Task: estimate the PBE result for rhombohedral CaSc2NbO6 (calcium scandium niobium oxide) in R32, No. 155 (pressurized to 6 GPa).
Answer: density of states N(E) averaged over approximately E_F ± 0.2 eV 0.447 states/eV per atom

Task: estimate the optB88-vdW result for monoclinic intermetallic PtNi5 in P2/m, No. 10 (uniaxial strain ε = +2.25% along [010]).
Answer: density of states N(E) averaged over approximately E_F ± 0.2 eV 1.675 states/eV per atom, near-E_F spin polarization -74.64 % and largest local spin magnetic moment μ_spin 0.695 Bohr magnetons

Task: estimate the PBEsol result for Ni2In-type Cu2In.
Answer: density of states N(E) averaged over approximately E_F ± 0.2 eV 0.173 states/eV per atom

Task: estimate the revTPSS result for orthorhombic ZrTaTi2Si4 (zirconium tantalum titanium silicide) in Pmm2, No. 25 (pressurized to 9 GPa).
Answer: density of states N(E) averaged over approximately E_F ± 0.2 eV 0.497 states/eV per atom

Q: What does PBE give for cubic intermetallic TiV4Mo in F-43m, No. 216 (uniaxial strain ε = +1.6% along [001])?
A: The density of states N(E) averaged over approximately E_F ± 0.2 eV is 1.340 states/eV per atom, the strain energy E_s is 1.068 meV/atom and the uniaxial stress (tension positive) is 1.742 GPa.

Task: estimate the PBEsol result for tetragonal HfTa2NbC4 (hafnium tantalum niobium carbide) in I4/mmm, No. 139 ((110) in-plane biaxial strain of +2.25%).
Answer: density of states N(E) averaged over approximately E_F ± 0.2 eV 0.303 states/eV per atom, strain energy E_s 22.67 meV/atom and average of the two in-plane principal stresses (tension taken as positive) 14.05 GPa

Task: estimate the r2SCAN result for MoSi2-type Hf2Cu in I4/mmm.
Answer: density of states N(E) averaged over approximately E_F ± 0.2 eV 0.469 states/eV per atom and ⟨v_F⟩ 3.963 10⁵ m/s

Q: What does r²SCAN+D3(BJ)-ATM+SOC give for PtOS in P4/nmm?
A: The density of states N(E) averaged over approximately E_F ± 0.2 eV is 0.457 states/eV per atom.

Task: estimate the r²SCAN+rVV10 result for rhombohedral ordered In0.5Ga0.5As in R-3m, No. 166.
Answer: density of states N(E) averaged over approximately E_F ± 0.2 eV 0.522 states/eV per atom

Q: What does revPBE give for Sc2MnFeO6 in R3 (remark: not the ground state)?
A: The density of states N(E) averaged over approximately E_F ± 0.2 eV is 0.506 states/eV per atom, the near-E_F spin polarization is -96.78 % and the largest local spin magnetic moment μ_spin is 3.652 Bohr magnetons.

Task: estimate the PBE result for KLaZrBiO6 in F-43m.
Answer: density of states N(E) averaged over approximately E_F ± 0.2 eV 0.219 states/eV per atom

Task: estimate the PBEsol result for TlYSn2O6 in I-42m.
Answer: density of states N(E) averaged over approximately E_F ± 0.2 eV 0.026 states/eV per atom

Task: estimate the rSCAN result for cubic CN3Zr4 in Pm-3m, No. 221 ((001) in-plane biaxial strain of -4.5%).
Answer: density of states N(E) averaged over approximately E_F ± 0.2 eV 0.253 states/eV per atom

Q: What does PBE give for trigonal NbZrTaSe6 (niobium zirconium tantalum selenide) in P3m1, No. 156?
A: The density of states N(E) averaged over approximately E_F ± 0.2 eV is 0.398 states/eV per atom.

Task: estimate the LDA result for tetragonal I2Mg4NSb in I-4m2, No. 119 (remark: doubtful).
Answer: density of states N(E) averaged over approximately E_F ± 0.2 eV 0.069 states/eV per atom

Task: estimate the PW91 result for monoclinic intermetallic Ni3Al4 in C2/m, No. 12 (uniaxial strain ε = +1% along [001]).
Answer: density of states N(E) averaged over approximately E_F ± 0.2 eV 0.500 states/eV per atom